Simulation summary

TM gives a neutral vacancy on the Mo sublattice in Mo₃Ru [Pm3̄n, no. 223] (supercell size: 32 atoms) a density of states within about 0.4 eV of the Fermi energy of 1.031 states/eV per atom.

DFT (PBEsol) gives NaAgZnCdIn2S6 [Pm] a CBM effective mass of 0.14 m₀.

DFT (PBEsol) predicts that MgGeAsP [I212121] has an enthalpy of formation of -0.26 eV atom⁻¹.

DFT (r2SCAN) gives Cd₅HgS₃Te₃ [Cm, no. 8] an enthalpy of formation of -0.56 eV atom⁻¹.

hybrid DFT (HSE06) predicts that Bi substituting for Ag in Ti₂Ag [I4/mmm, no. 139] (substitution level 1/9) has a density of states within about 0.4 eV of the Fermi energy of 0.543 states/eV per atom.

hybrid DFT (HSE06) predicts that the (100) Sc₂S₃ surface [Fddd, no. 70] (3.7 Å thick film) has a surface formation energy of 0.81 J/m2.

DFT (PBEsol) predicts that Cr₄AlTe₈ [F4̄3m, no. 216] (remark: without LO-TO splitting) has a highest Γ-point phonon frequency of 299 cm^-1.

DFT (r2SCAN) gives a thin film exposing the (001) face of PaCl₄ (~8 Å thick) a net spin moment of 0.20 Bohr magnetons per atom.

DFT (r2SCAN) gives a neutral vacancy on the Br sublattice (site 2 of 2) in Sc₇NiBr₁₂ [R3̄, no. 148] (supercell size: 40 atoms) an average nearest-neighbor outward relaxation at the defect site of -0.124 Å and a largest host-atom relaxation distance of 0.391 Å.

PBEsol+DMFT gives P substituting for B in AlB2-type TiB₂ [P6/mmm, no. 191] (substitution level 1/16) a highest long-lived on-site d-electron moment in the paramagnetic (PM) phase of 0.095 μ_B and an instantaneous d-shell moment (maximum over sites) of 1.564 μ_B.

MS-B86bl predicts that a neutral native S interstitial in Y₃SeS₂ [P3̄m1, no. 164] (supercell size: 24 atoms) has a density of states within about 0.4 eV of the Fermi energy of 0.408 states/eV per atom.

hybrid DFT (HSE06) gives Pb substituting for Bi in La₅Cu₂Bi [I4/mcm, no. 140] (substitution level 1/4) a density of states within about 0.4 eV of the Fermi energy of 0.896 states/eV per atom.

DFT (r2SCAN) predicts that LiFeHf₂O₆ [R3, no. 146] (remark: doubtful) has a CBM effective mass of 4.85 m₀.

MACE-MPA-0 (machine-learned potential) predicts that Ru₂Ni₃Al₅ [Cmmm, no. 65] has a Voigt–Reuss–Hill shear modulus of 90.53 GPa, an E_Hill of 233.2 GPa, a VRH Poisson's ratio of 0.288, a speed of sound (longitudinal, polycrystalline) of 6.726 km/s, an aggregate shear-wave velocity V_S of 3.671 km/s and an elastic Debye temperature θ_D of 522.7 K.

DFT (LDA) gives Ag substituting for Ti in Ti₄O₅ [I4/m, no. 87] (substitution level 1/16) (remark: doubtful: it includes the strain energy of another functional's geometry) a ΔE_sub of 5.50 eV.

DFT (PBEsol) gives CsK₁₁Ga₁₂H₁₂ [C2/m, no. 12] (intermediate pair) an E_int of the pair (< 0 for attraction) of -0.015 eV.

In the lab, undoped AgGaS2 (chalcopyrite, I-42d) shows a band gap of 2.55 eV. hybrid DFT (HSE06) gives Al substituting for Ag in chalcopyrite AgGaS₂ (substitution level 1/8) a calculated largest gap near E_F of 1.679 eV and a calculated gap between the highest occupied and lowest unoccupied levels of 0.000 eV.

MACE-MPA-0 (machine-learned potential) gives Ru5Pt3 [C2/m] an enthalpy of formation of 0.07 eV atom⁻¹.

DFT (r2SCAN) predicts that Zr₂Sc₄CoBi₂ [Amm2, no. 38] has a lattice constant a of 3.797 Å, a unit-cell edge length b of 13.69 Å, a c lattice constant of 7.692 Å, a density of 6.971 g/cm3, a mean nearest-neighbour distance of 2.825 Å and a mean Sc–neighbor distance (2 nearest neighbors) of 2.699 Å.

optB86b-vdW predicts that a neutral S-on-Se antisite (site 4 of 4) in Ge6SSe4Te [P3m1] (36-atom cell, from the pure elements) (remark: doubtful: it includes the strain energy of another functional's geometry) has a formation enthalpy of -0.19 eV.

hybrid DFT (HSE06) predicts that WNiGe [Pnma, no. 62] has a calculated energy band gap of 0.00 eV.

DFT (LDA) gives a neutral vacancy on the La sublattice in CaLaSe₂ [P4/mmm, no. 123] (32-atom cell, chemical potentials of the pure elements) a formation enthalpy of 2.51 eV.

hybrid DFT (HSE06) gives the (101) surface of Ta5Cu4Ge4 [I4/m] (10.3 Å film) a vacuum work function of 4.24 eV.

DFT (LDA) predicts that the (101̄0) La₃In₂Ga surface [P3̄m1, no. 164] (4.7 Å thick film) has a vacuum work function of 3.26 eV.

TASK gives Ta substituting for Mo (site 3 of 3) in a sheet of W₂Mo₃Se₁₀ (dopant: Ta, 16.7%) a vacuum work function of 5.32 eV.

PET-OMat-S (machine-learned potential) gives the (100) MgZn₂S₂Se surface [Imm2, no. 44] (3.9 Å thick film) a surface formation energy of 0.31 J/m2.

DFT (LDA) gives AgGaOS [P2₁/c, no. 14] a calculated energy band gap of 0.60 eV.

optB86b-vdW predicts that P substituting for Te (site 1 of 4) in WTiMo₂Te₈ [P6̄m2, no. 187] (substitution level 1/24) has a density of states within about 0.4 eV of the Fermi energy of 0.346 states/eV per atom.

DFT (r2SCAN) gives a neutral Hg vacancy (site 1 of 4) in CdHg4S2Se3 [Imm2] (30-atom cell) a calculated largest gap near E_F of 0.299 eV and a calculated gap between the highest occupied and lowest unoccupied levels of 0.000 eV.

DFT (r2SCAN) gives the (11-20) surface of CuInO3 [R3m] (5.1 Å film) a conduction band minimum below the vacuum level of 5.52 eV.

DFT (r2SCAN) gives the (001) AgBO₂ surface [C2/c, no. 15] (9.5 Å thick film) an ionization potential of 6.58 eV.

DFT (PBEsol) gives a neutral Y vacancy (site 1 of 3) in Y5ZrSb6 [C2/m] (36-atom cell) a density of states within about 0.4 eV of the Fermi energy of 0.264 states/eV per atom.